First-principles data

Calculations on the reaction [C5H6O2]H* + CoCp2 → [C5H6O2]Co(C5H5)* + CpH (CoCp2 = bis(cyclopentadienyl)cobalt) at a full inhibitor layer of acetylacetone (enol) (bound by Hacac → C5H7O2* + ½ H2; 2.5 per nm²) on bare Ru(0001) surface (1.57 nm² cell) with r2SCAN+rVV10 yield a Bader charge of the reacting O atom at the transition state of -1.17 e, a Bader charge of the reacting H atom at the transition state of 0.41 e, a Bader charge of the reacting Co atom at the transition state of 0.88 e and a Bader charge of the reacting C atom at the transition state of -0.18 e.

Calculations on the reaction Ru(tmm)(CO)3 → RuC7H6O3* (in which the surface's O-H bond parts; Ru(tmm)(CO)3 = tricarbonyl(trimethylenemethane)ruthenium) at a full inhibitor layer of (dimethylamino)trimethylsilane (bound by SiMe3(NMe2) + H* → SiC3H9* + C2H7N; 3.1 per nm²), less one molecule per cell, on hydroxylated monoclinic HfO2(-111), with 2.3 terminal OH and 2.3 bridging OH per nm² (1.31 nm² cell) with r2SCAN+rVV10 (remark: the reference layer relaxed to a lower form) yield a Bader charge of the reacting O atom at the transition state of -1.21 e, a Bader charge of the reacting H atom at the transition state of 0.61 e and a Bader charge of the reacting C atom at the transition state of 1.06 e.

Calculations on the reaction O-H* + Ru(PhEt)(Et-chd) → O-Ru(Et-chd)(PhEt·H)* (Ru(PhEt)(Et-chd) = (1-ethyl-1,4-cyclohexadiene)(ethylbenzene)ruthenium) on OH-terminated α-cristobalite SiO₂(101) (single silanols, 4.9 OH/nm²) (1.63 nm² cell) with r2SCAN+rVV10 yield a Bader charge of the reacting O atom at the transition state of -1.46 e, a Bader charge of the reacting H atom at the transition state of 0.41 e, a Bader charge of the reacting Ru atom at the transition state of 0.78 e and a Bader charge of the reacting C atom at the transition state of -0.12 e.

With r2SCAN+rVV10, we obtain for the reaction [C6H5O3P]H* + MoCl5 → [C6H5O3P]MoCl4* + HCl at a full inhibitor layer of phenylphosphonic acid (bound by PhPO3H2 + OH* → PC6H6O3* + H2O; 3.6 per nm²) on amorphous Al₂O₃ film surface with an areal OH density of 7.2/nm² (1.11 nm² cell) (remark: one patch of a glass that a learned potential made; the slab has a lower form) a Bader charge of the reacting O atom at the transition state of -1.36 e, a Bader charge of the reacting H atom at the transition state of 0.49 e, a Bader charge of the reacting Mo atom at the transition state of 2.12 e and a Bader charge of the reacting Cl atom at the transition state of -0.39 e.

With r2SCAN+rVV10, we obtain for the reaction Mo(MeCp)(CO)2(NO) → Mo(CO)2(NO)* + MeCp* (Mo(MeCp)(CO)2(NO) = dicarbonyl(methylcyclopentadienyl)(nitrosyl)molybdenum) on amorphous MoO₃ with 4.1 × 10¹⁴ OH/cm² (model of Mo native oxide) (1.46 nm² cell) (remark: a structure isn't fully relaxed; one patch of a glass that a learned potential made; the saddle may be that of another motion) a Bader charge of the reacting O atom at the transition state of -1.01 e.

Calculations on the reaction C5H7N2* + H2O → IMe + OH* at a full inhibitor layer of 1,3-dimethylimidazol-2-ylidene (bound by IMe → C5H7N2* + ½ H2; 3.4 per nm²) on bare W(110) surface (1.48 nm² cell) with r2SCAN+rVV10 (remark: other bonds change too) yield a Bader charge of the reacting O atom at the transition state of -1.21 e and a Bader charge of the reacting H atom at the transition state of 0.50 e.

Calculations on the reaction O-H* + Mo(PhEt)2 → O-Mo(PhEt)(PhEt·H)* (Mo(PhEt)2 = bis(ethylbenzene)molybdenum) on β-Si₃N₄(0001) with 6.0 × 10¹⁴ cm⁻² OH and 6.0 × 10¹⁴ cm⁻² NH (1.50 nm² cell) with r2SCAN+rVV10 (remark: the slab has a lower form) yield a Bader charge of the reacting O atom at the transition state of -1.58 e, a Bader charge of the reacting H atom at the transition state of 0.09 e, a Bader charge of the reacting Mo atom at the transition state of 1.24 e and a Bader charge of the reacting C atom at the transition state of -0.02 e.

Calculations on the reaction O-H* + HfCl4 → O-HfCl3* + HCl at a full inhibitor layer of butylphosphonic acid (bound by BuPO3H2 → PC4H10O3* + H*; 2.8 per nm²) on OH-covered wurtzite CoO(0001) (5.7 bridging OH/nm²) as a model for the native oxide on Co (1.40 nm² cell) with r2SCAN+rVV10 (remark: an unconfirmed saddle; other bonds change too) yield a Bader charge of the reacting O atom at the transition state of -1.28 e, a Bader charge of the reacting H atom at the transition state of 0.61 e, a Bader charge of the reacting Hf atom at the transition state of 2.62 e and a Bader charge of the reacting Cl atom at the transition state of -0.72 e.

With r2SCAN+rVV10, we obtain for the reaction O-H* + HfCp(NMe2)3 → O-Hf(C5H5)(NMe2)2* + HNMe2 (HfCp(NMe2)3 = (cyclopentadienyl)tris(dimethylamido)hafnium) on hydroxyl-covered hexagonal La₂O₃(0001) (OH coverage 10.0 nm⁻²) (1.20 nm² cell) (remark: the slab has a lower form; the surface has many forms, and lower ones may exist) a Bader charge of the reacting O atom at the transition state of -1.36 e, a Bader charge of the reacting H atom at the transition state of 0.54 e, a Bader charge of the reacting Hf atom at the transition state of 2.43 e and a Bader charge of the reacting N atom at the transition state of -1.23 e.